Simulation summary

butanal adsorbed on Si(100)-(2×1), with one H on each dimer atom, not dissociated, surface concentration 0.85E14 cm-2 by r2SCAN+rVV10 (remark: at best metastable, as a reacted form is lower in r2SCAN+rVV10) → min. nonbonded d(C···H), C in adsorbate, H in surface 2.59 angstrom